First-principles data

[PET-MAD-S 1.6 (machine-learned potential)] LaIr3Ge2 (space group P6/mmm) (remark: without LO-TO splitting): highest phonon wavenumber at q = 0 (without LO–TO splitting) = 249 cm⁻¹
[r2SCANh] rhombohedral FeF3 (space group R-3c): theoretical energy gap = 4.43 eV
[LDA] β-MoTe2, +1% [010] uniaxial strain, lateral dimensions fixed: density of states within about 0.4 eV of the Fermi energy = 0.364 states/eV per atom
[PBE] LiCa4GaAs4 (space group Cm), +2.4% uniaxial strain along [001]: theoretical energy gap = 0.27 eV